Simulation summary

H$_{2}$Mg (Pbca) by DFT-r2SCAN -> calculated band gap 2.58 eV
chalcopyrite BCuSe$_{2}$ (I$\bar{4}$2d), face: (0 0 1) by r2SCAN, with faces that a learned potential relaxed and DFT didn't -> energy of formation of a 5 nm nanocrystal based on surface slabs optimised with an ML potential instead of DFT -0.111 eV atom⁻¹
Ag$_{3}$O$_{4}$V (C2/c) by HSEsol -> net spin moment 0.00 μ_B/atom
Ni$_{3}$Sc$_{2}$ (Cmce) by DFT-r2SCAN -> net spin moment 0.00 μ_B/atom
orthorhombic Sb$_{2}$Se$_{3}$ by DFT-HSE06 -> calculated minimum direct band gap 1.44 eV [observed: smallest direct gap 1.17 eV (orthorhombic, 298 K)]
orthorhombic cerium iron boride (CeFeB₄) (Pbam, No. 55), (2 1 1) slab by DFT-r2SCAN (remark: on (211), N next to Ce, H to B and Ce) -> energy barrier for NH$_{3}$ dissociation from the molecularly adsorbed state (r²SCAN) 0.61 eV, E$_{FS}$(NH$_{3}$ dissociation, adjacent fragments, r²SCAN) -1.54 eV, r²SCAN transition state energy for dissociative chemisorption of NH$_{3}$ -0.244 eV
ZrPtSn (F-43m) by DFT-r2SCAN -> cell volume per atom 21.6 Å³/atom
Al$_{2}$CFe$_{4}$ (I4$_{1}$/amd) by DFT-r2SCAN (remark: the magnetic order is undecided) -> net spin moment 0.28 μ_B/atom
CN$_{2}$Na$_{2}$ (C2/m) by the study of doping limits (r2SCAN, against HSE06's band edges) -> E$_{CBM}$ − E$_{pin}$ for n-type doping 0.422 eV, p-type doping limit above the VBM 1.23 eV
HfTiN2 (P4/mmm) by DFT-r2SCAN -> D$_{calc}$ 9.90 g cm⁻³, formation energy with respect to competing phases 46 meV/atom, cohesive energy 7.07 eV atom⁻¹, total DOS at the Fermi energy 0.40 per eV per atom
Zn2SnGeP4 (I-4) by QSGW -> calculated band gap 2.22 eV
Ag$_{8}$Ge$_{3}$Hg$_{4}$NiO$_{16}$ (P1), (010)-oriented surface by DFT-r2SCAN (remark: may be polar) -> specific surface energy 0.51 J/m2
CdCsNaS$_{2}$ (I$\bar{4}$m2) by DFT-HSE06 -> ΔH$_{f}$ -1.05 eV atom⁻¹
HfN$_{2}$Tm (P4/mmm), Vac$_{\mathrm{N}}^{0}$ defect, N-rich regime by DFT-r2SCAN -> defect formation energy 4.09 eV
Se$_{3}$TeZn$_{4}$ (P$\bar{4}$3m) by HSE06+D3 -> net spin moment 0.00 μ_B/atom
NiO$_{3}$Te (Pnma), ion: O, by: vacancy, directions: 1 by a learned potential (on structures that it relaxed and DFT didn't) (remark: here with no correction for the supercell's size) -> E$_{m}$(V_O) along the lowest-barrier path (MLIP) 1.07 eV
As$_{4}$Ge$_{2}$Sr$_{3}$ (C2/c) by DFT-r2SCAN -> K$_{0}$ 44 GPa
Au$_{4}$BaCa$_{2}$ (Immm) by DFT-r2SCAN -> D$_{calc}$ 8.97 g cm⁻³, formation energy with respect to competing phases 1 meV/atom, cohesive energy 3.67 eV atom⁻¹, total DOS at the Fermi energy 0.38 per eV per atom
GaRh$_{2}$Zr (I4/mmm), (114)-oriented surface by DFT-r2SCAN -> work function 3.96 eV
B1 AlN, Cr$_{\mathrm{Al}}$ defect by r2SCAN, against HSE06's band edges -> donor CTL below the CB minimum 5.41 eV, energy of the defect's acceptor level (E$_{VBM}$ = 0) 4.36 eV, distance of the deepest charge transition level from the closer band edge 1.70 eV
orthorhombic BiIn₂Se₄I (Pnma, No. 62) by G0W0 with spin-orbit coupling -> calculated band gap 1.97 eV
wolframite InO$_{4}$Ta (P2/c) by DFT-HSE06 -> calculated band gap 5.31 eV
YScAl (P63/mmc), (10-12) surface by DFT-r2SCAN -> work function 3.48 eV
BaCuLaTe$_{3}$ (Pnma) by HSE06 with spin-orbit coupling where it matters, averaged at 300 K, over all directions -> average hole effective mass (HSE06) 0.63 mₑ